| Compound | Space group | Case | Functional | Remark | Result |
|---|---|---|---|---|---|
| wurtzite AlN | P63mc | Ge on Al's site next to a vacancy of N, charge +1, spin 1/2, about Cs symmetry, nucleus: Ge with 3 N at 1.93 Å, part of the defect and with the most spin | HSE06 | the isotropic part lacks core polarization | isotropic ⁷³Ge hyperfine coupling a -414 MHz; axial ⁷³Ge hyperfine coupling b (A∥ = a + 2b) -9.60 MHz |
| rutile SnO2 | P42/mnm | N on O's site next to Zn on Sn's site, charge 0, spin 1/2, about C1 symmetry, nucleus: O with 1 N at 1.34 Å, 1 Zn at 2.15 Å and 1 Sn at 2.27 Å, part of the defect, 1.34 Å from the atom with the most spin | r²SCAN on HSE06 geometries | - | net spin on the atom (in its Voronoi cell) 0.240 electrons |
| Ge(100)-(2×1), with one H on each dimer atom | - | C atom (in C8H24N4Ta; bonded to 3 H and N; one of 8 alike) of the adsorbed product of the step Ge-H* + Ta(NMe2)5 → Ge-Ta(NMe2)4* + HNMe2, coverage 0.78 per nm² | PBEsol ΔSCF on r²SCAN+rVV10 geometries | its lab check passed, but had no case like this; the product may have lower forms | core-level C 1s binding energy (from the vacuum level of the adsorbate-free surface, calibrated to one measured line) 290.83 eV |
| clean GaAs(001)-c(4×4)α | - | reaction H2S(g) → SH* + H* (dissociative adsorption; SH goes to the Ga atom and H to the As atom) at the two atoms of one dimer (bare Ga and bare As), the dimer is the middle one of its block, 1.28 nm² cell | r²SCAN+rVV10 | - | length of the new S-Ga bond in the product 2.22 Å; length of the new H-As bond in the product 1.51 Å |
| gaseous Ni(dmamp)2 | - | name: bis(1-dimethylamino-2-methyl-2-propoxo)nickel | G0W0@ωB97X-D3(BJ)//ωB97X-D3(BJ) | not checked against measurements | binding energy of occupied level 1 (counted from the highest, with levels of like energy grouped) 7.0 eV; binding energy of occupied level 2 (counted from the highest, with levels of like energy grouped) 7.4 eV; binding energy of occupied level 3 (counted from the highest, with levels of like energy grouped) 8.0 eV; binding energy of occupied level 4 (counted from the highest, with levels of like energy grouped) 8.1 eV; binding energy of occupied level 5 (counted from the highest, with levels of like energy grouped) 8.7 eV; binding energy of occupied level 6 (counted from the highest, with levels of like energy grouped) 9.1 eV |
| Si2H6(ads) → SiH3SiH2(ads) + H(ads) over EtCp-precovered (1.9 per nm²) Co/Si-terminated CoSi(100) | - | in-plane cell area 1.56 nm² | optB88-vdW//rev-vdW-DF2 | not checked against measurements; it may split as it lands | reaction energy (each species adsorbed separately) -0.28 eV |
| reactant complex of the gas-phase ligand exchange ScCp2Cl + Al(CH3)3 → Sc(CH3)Cp2 + Al(CH3)2Cl | - | in the singlet electronic state | ωB97X-D3(BJ) | - | Sc-Cl distance (bond that the reaction breaks) 2.38 Å; Sc-Cl Mayer bond order (bond that the reaction breaks) 1.02; Al-C distance (bond that the reaction breaks) 2.01 Å; Al-C Mayer bond order (bond that the reaction breaks) 0.78; Sc-C distance (bond that the reaction forms) 2.48 Å; Sc-C Mayer bond order (bond that the reaction forms) 0.45 |
| polar Pca2_1 HfO2(001) slab between the Ti faces of two TiN(111) electrodes shorted together | - | 8 cation planes thick, rock-salt TiN strained to fit the film, abrupt single-domain model, polarization counted from cubic fluorite, with 1/2 O removed for each outermost cation at its top interface, polarized toward the top interface | PBEsol on r²SCAN+rVV10 geometries | the same calculation in HSE06 missed its lab check; electrons in the film probably pin an interface's barrier | electron barrier (interface that the polarization points away from) 0.84 eV; electron barrier (interface that the polarization points toward) 0.35 eV; hole barrier (interface that the polarization points away from) 3.50 eV; hole barrier (interface that the polarization points toward) 3.99 eV |
| amorphous In-Ga-Zn oxide (In:Ga:Zn = 3:2:1) | - | O atom (bonded to 1 In and 2 Ga; 2.35 Å from the defect) at an O vacancy holding one H (charge -1; as H on metal; the missing O was bonded to 1 In, 1 Ga and 2 Zn; nearest metals Ga at 1.8 Å, Zn at 2.1 Å, In at 2.4 Å, Zn at 2.7 Å and Ga at 3.2 Å) | r2SCAN | such values missed their lab check; a learned potential made the glass; it may ionize in a larger cell; metals trap two of the electrons, and in HSE06 such forms are almost never as stable as charge +1 | quadrupole coupling C_Q of ¹⁷O -4.96 MHz; field-gradient asymmetry η 0.84 |
| 2H-MoS2 | P63/mmc | N on S's site next to Nb on Mo's site, 2H polytype, at the measured lattice, charge -1, Cs symmetry, local vibrational mode: the highest of 4 | RPBE | - | harmonic wavenumber 581 cm-1 |
| Pb-substituted perovskite SrTiO3 (2 Pb on Sr sites per 8 formula units) | - | one special quasirandom structure, stress-free | PBEsol | not checked against measurements | energy relative to 0.75 perovskite SrTiO3 + 0.25 perovskite PbTiO3 14.0 meV per formula unit |
| reaction Al(dmap)Cl* → AlCl* + dmap* on Al-terminated NiAl(100) | - | dmap: 1-dimethylamino-2-propoxide | optB88-vdW//rev-vdW-DF2 | this method puts whole depositions too far uphill | reaction energy (each species adsorbed separately) -0.20 eV |
| intermetallic Ru2Al3 | I4/mmm | interstitial P diffusion, transport along [001], the axis of lowest mobility | PBEsol + harmonic transition-state theory on rescaled r²SCAN geometries and vibrations | not checked against measurements; most of the impurity would be trapped at vacancies, so a measured diffusivity would be lower | log10 of the diffusivity in m²/s (100 °C) -37.8; log10 of the diffusivity in m²/s (400 °C) -23.4; log10 of the diffusivity in m²/s (800 °C) -16.7; activation energy of diffusion (Arrhenius slope at 400 °C) 2.39 eV; log10 of the diffusion prefactor D0 in m²/s (400 °C) -5.5 |
| beta-gallium oxide | - | Be at the Ga position complexed with F at the O position (Be_Ga–F_O), C1-symmetric configuration at the Ga (CN 4) and O (CN 3) positions, charge +1 | r2SCAN | - | mean distance from Be to 2 O neighbours (for the defect's Be) 1.611 Å; bond length F-Be (at the defect) 1.843 Å; net spin moment 1 μB |
| iridium oxide | P42/mnm | vacancy-mediated Mn diffusion, substitutional on the Ir site, paired with V_Ir | r2SCAN | - | Bader charge of Mn (at the transition state) 1.98 e; magnetic moment of Mn (at the transition state) 2.52 μB; relaxation volume (at the transition state) -0.3 Å³; shortest Mn-O distance (at the transition state) 1.77 Å |
| ordered Mg0.75Cd0.25Te | P-43m | Mo at the Mg position (Mo_Mg), chemically ordered alloy | r²SCAN+rVV10 with HSE06 band edges | such peaks were too low in GaN | emission peak if radiative (hole capture at charge 0) 1.79 eV |
| wurtzite ZnO with Ga on 12.5% of the cation sites and compensating vacancies on 6.25% of the cation sites | - | stress-free, one quasi-random Zn39Ga6O48 cell, uniform polarization reversal through the layered hexagonal structure | r²SCAN+rVV10 | - | spontaneous polarization (half the charge switched along c) 80.4 μC/cm²; mean travel of the anions relative to the cations 1.166 Å; effective charge of an anion over its travel -2.00 e |
| wurtzite GaN | P63mc | Sn on Ga's site next to a vacancy of N, charge +1, spin 1/2, about C1 symmetry, nucleus: Ga with 3 N at 1.92 to 1.96 Å, with the most spin | r²SCAN on HSE06 geometries | the isotropic part lacks core polarization; in a test radical the isotropic part was over 25% off the all-electron value | isotropic ⁶⁹Ga hyperfine coupling a 740 MHz; axial ⁶⁹Ga hyperfine coupling b (A∥ = a + 2b) 39.5 MHz |
| gas-phase dissociative electron attachment e⁻ + TiPh(OMe)3 → Ti(OMe)3 + Ph⁻ | - | - | PBE0-D3(BJ)//ωB97X-D3(BJ) | not checked against measurements | thermochemical threshold energy at 0 K 1.85 eV |
| gaseous SnH3(NCO) | - | name: trihydrido(isocyanato)tin | G0W0@ωB97X-D3(BJ)//ωB97X-D3(BJ) | not checked against measurements | binding energy of occupied level 8 (counted from the highest, with levels of like energy grouped) 33.4 eV |
| In2O3 in the amorphous phase | - | In atom (bonded to 6 O at 2.10 to 2.30 Å), quenched structure 5, no defects | r²SCAN with semicore states | such values missed their lab check, which had only other elements; a learned potential made the glass | quadrupole coupling C_Q of ¹¹⁵In 264 MHz |
| gaseous PdOF | - | name: fluorooxopalladium | G0W0@ωB97X-D3(BJ)//ωB97X-D3(BJ) | not checked against measurements | binding energy of occupied level 13 (counted from the highest, with levels of like energy grouped) 31.5 eV; binding energy of occupied level 14 (counted from the highest, with levels of like energy grouped) 34.2 eV |
| PZT 50/50 | R3m | Rh at the Zr position (Rh_Zr) | G0W0 from r²SCAN + r²SCAN relaxation energies | less sure for a partly filled d or f shell; a charge may not be stable; the host's gap is unsure; not converged with the cell's size; not checked against measurements | transition level above valence band (0/-1) 1.26 eV |
| intermediate (local minimum) of Al-N bond breaking in AlCl2(H2O)-NHAl(OH)2(H2O) (AlN cluster model) by HF and H3O⁺ in water | - | 3 further explicit waters, etchant at 1 mol/L, its parts already together, a path on which the metal first binds the new group; at this point: with the bond whole and a new group other than water on the metal | ωB97M-V/SMD//B3LYP-D4 | - | Al-N Wiberg bond order (bond to the leaving group) 0.45; intrinsic atomic orbital charge on the central Al 1.23 e; intrinsic atomic orbital charge on the leaving N -1.02 e; Al-F Wiberg bond order (new bond) 0.40 |
| AuAl2 | Fm-3m | K migration by the vacancy mechanism, on Al's site, paired with a vacancy of Al | optB86b-vdW on r²SCAN geometries | the same calculation in r2SCAN missed its lab check; may not be converged with the cell's size | activation energy of diffusion at a fixed vacancy concentration -0.21 eV |
| Si(111), with one Cl on each top Si atom | - | F atom (bonded to Si of the surface; F-surface Si 1.64 Å) of reacted F2 (split into 2 × F (on Si)), coverage 0.87 per nm² | r²SCAN+rVV10 | other products may be lower | height above the adsorbate-free surface's top heavy atom -3.8 Å |
| (0001)-oriented wurtzite-phase ZnO, surface-hydroxylated to 5.6 bridging OH groups/nm² | - | surface Zn atom (bonded to 3 O; 1.5 Å below the adsorbate-free surface's top heavy atom) beside intact adsorbed Si2H6, coverage 0.92 × 10¹⁴ cm⁻² | r²SCAN ΔSCF on r²SCAN+rVV10 geometries | its lab check passed, but had no case like this; the slab has an unscreened polarization field; at best metastable, as a reacted form is lower; a bond of the surface opens | final-state (screening) part of the Zn 2p3/2 shift (relative to the substrate's own line) -0.12 eV |
| diffusion of the pair of substitutional Cu and a vacancy on Si sites along the (011) twin boundary in MnP-type NiSi | - | - | r2SCAN | not checked against measurements; a path might leave an antisite behind | migration barrier (along [100]) 1.36 eV; migration barrier in the easiest direction minus the bulk's 0.24 eV; migration barrier in the easiest direction minus the bulk's, plus the segregation energy -0.07 eV |
| 4H-silicon carbide | P63mc | B at the C position complexed with Cl at the C position (B_C–Cl_C), global-minimum configuration found for each charge state | HSE06 | not checked against measurements | relaxation volume (charge +2, Fermi level at the valence band top) 14.9 Å³; relaxation volume (charge +2, Fermi level at the conduction band bottom) 15.7 Å³; slope of the formation energy with tensile biaxial strain in the (001) plane (charge +2, Fermi level at the valence band top) -476 meV/%; slope of the formation energy with tensile strain under uniaxial stress along [100] (charge +2, Fermi level at the valence band top, minimum over orientations) -189 meV/%; slope of the formation energy with tensile strain under uniaxial stress along [100] (charge +2, Fermi level at the valence band top, maximum over orientations) -186 meV/% |
| AlH(CH3) adsorbed on the CH3O-precovered Al-terminated Al3Ta(110) surface (8.6 CH3O/nm²) | - | in-plane cell area 1.4 nm² | rev-vdW-DF2 | the surface itself rearranges; the layer rearranges into a lower form than its reference; an adsorbed state may be short-lived; the layer has a lower arrangement that the search missed | shortest bond from adsorbate Al to surface Al 2.64 Å; shortest bond from adsorbate Al to surface Ta 2.64 Å; shortest bond from adsorbate H to surface Al 1.69 Å; Al-C bond length within the adsorbate 2.02 Å; C-H bond length within the adsorbate 1.10 Å; Al-H bond length within the adsorbate 1.95 Å |
| ZB indium phosphide | - | S at the P position complexed with a vacancy on the P sublattice (S_P–V_P), charge +1, spin 1/2, about C1 symmetry, nucleus: P with 4 In at 2.54 to 2.58 Å, 6.43 Å from the atom with the most spin | DD-PBE0 on HSE06 geometries | this charge is never the stable one; the isotropic part lacks core polarization | isotropic ³¹P hyperfine coupling a 127 MHz; axial ³¹P hyperfine coupling b (A∥ = a + 2b) 15.4 MHz |
| adsorbed SiH3SiH2 on Mo(321) with preadsorbed I at 6.3 atoms/nm² | - | in-plane cell area 1.11 nm² | optB88-vdW//rev-vdW-DF2 | the same calculation in rev-vdW-DF2 missed its lab check on clean surfaces; the layer rearranges into a higher form than its reference, and a lower one may exist; an adsorbate has partly split | formation energy (against SiH4(g) and H2(g)) -1.37 eV |